First-principles data

According to transition-state theory on HSE06-D3(BJ)//r2SCAN+rVV10, the reaction O-H* + IiPr → O* and (IiPr·H)* (IiPr = 1,3-diisopropylimidazol-2-ylidene) on methylated amorphous SiO2 (a model of SiOCH), with 2.8 Si-CH3 and 1.4 OH per nm² (1.45 nm² cell, gas at 10 Pa) (remark: r2SCAN+rVV10 missed its lab check on sticking probabilities; no saddle was found; one patch of a glass that a learned potential made; the product can fall back, so it assumes a further step that takes 1 s; the slab may have a lower form) has a log10 of the net rate per site in s⁻¹ at 150 °C, ignoring competing reactions of 3.1, a log10 of the net rate per site in s⁻¹ at 250 °C, ignoring competing reactions of -0.3, a log10 of the net rate per site in s⁻¹ at 350 °C, ignoring competing reactions of -2.7 and a log10 of the net rate per site in s⁻¹ at 450 °C, ignoring competing reactions of -4.4. At the transition-state theory on r2SCAN+rVV10 level, the reaction Ru(dmbd)(CO)2* + H2 → RuH(CO)2(dmbd·H)* (and then RuC8H12O2 leaves to the gas) on amorphous HfO2 (6.7 OH/nm²) after the reaction Ru(dmbd)(CO)3 → Ru(dmbd)(CO)2* + CO (10 Pa gas pressure, 1.19 nm² cell) (remark: not checked against measurements; an upper limit; one patch of a glass that a learned potential made; the precursor's own reaction is doubtful; the saddle may be that of another motion) shows a log10 of the net rate per site in s⁻¹ at 150 °C, ignoring competing reactions of -5.4, a log10 of the net rate per site in s⁻¹ at 250 °C, ignoring competing reactions of -3.3, a log10 of the net rate per site in s⁻¹ at 350 °C, ignoring competing reactions of -1.9 and a log10 of the net rate per site in s⁻¹ at 450 °C, ignoring competing reactions of -0.8. At the transition-state theory on rev-vdW-DF2//r2SCAN+rVV10 level, the reaction [C2H3O2]* + MoO2Cl2 → Cl* + [C2H3O2]MoO2Cl at a full inhibitor layer of acetic acid (bound by AcOH + NH2* → C2H3O2* + NH3; 4.3 per nm²) on amorphous Si3N4 film surface with NH2 and NH site densities of 4.3 and 4.3 nm⁻², respectively (10 Pa gas pressure, 1.16 nm² cell) (remark: not checked against measurements; from a constrained structure, not a true saddle; its edge-sharing tetrahedra may be unusually reactive; one patch of a glass that a learned potential made; the slab has a lower form; with estimated vibrations) shows a log10 of the net rate per site in s⁻¹ at 250 °C, ignoring competing reactions of -10.5, a log10 of the net rate per site in s⁻¹ at 400 °C, ignoring competing reactions of -8.2 and a log10 of the net rate per site in s⁻¹ at 550 °C, ignoring competing reactions of -6.7. At the transition-state theory on rev-vdW-DF2//r2SCAN+rVV10 level, the reaction Ru(tmm)(CO)3 → Ru(tmm)(CO)2* + CO (Ru(tmm)(CO)3 = tricarbonyl(trimethylenemethane)ruthenium) on amorphous Al2O3 with 7.2 F per nm² (1.11 nm² cell, gas at 10 Pa) (remark: this method missed its lab check on sticking probabilities; one patch of a glass that a learned potential made; the slab has a lower form) shows a log10 of the net rate per site in s⁻¹ at 150 °C, ignoring competing reactions of -9.9, a log10 of the net rate per site in s⁻¹ at 250 °C, ignoring competing reactions of -8.2, a log10 of the net rate per site in s⁻¹ at 350 °C, ignoring competing reactions of -7.0 and a log10 of the net rate per site in s⁻¹ at 450 °C, ignoring competing reactions of -6.1.